DFT results

Compound  Space group  Method  Average volume per atom [A^3/atom]
cubic AlLa$_{3}$C  Pm-3m  DFT (PBEsol)  27.0
hexagonal SnIn$_{2}$Ni$_{3}$  P6/mmm  DFT (PBEsol)  16.7
BaMgAsH  P3m1  r2SCAN meta-GGA  22.5
TlAlSSe  Pm  r2SCAN+D3(BJ)  26.4